First-principles data

With r²SCAN + Landauer transport, we obtain for interstitial carbon at an asymmetric grain boundary in bcc molybdenum (Σ23, 40.5°, (5 -14 3)∥(-5 -13 6)) (rank 25 among 82 sites, lowest MLIP energy first, solute density 0.66 nm⁻²) (remark: this method missed its lab check on pure metals' clean boundaries) an additional specific resistance due to the solute of 0.070 fΩ m², an areal resistance of 0.998 fΩ m², a mean reflection coefficient for electrons arriving from the (5 -14 3) grain of 55.2 %, a mean reflection coefficient for electrons arriving from the (-5 -13 6) grain of 54.5 % and a Landauer conductance divided by cross-sectional area of 0.5497 ×10¹⁵ S/m². Calculations on O solute at the hcp Ru (21-31) twin boundary (interstitial site, solute coverage 3.21 atoms/nm²) with r²SCAN + Landauer transport (remark: this method missed its lab check on pure metals' clean boundaries; may not be converged) yield an additional specific resistance due to the solute of 0.202 fΩ m², an areal resistance of 0.969 fΩ m², a mean electron reflectivity of 59.5 % and a Landauer conductance divided by cross-sectional area of 0.6139 ×10¹⁵ S/m².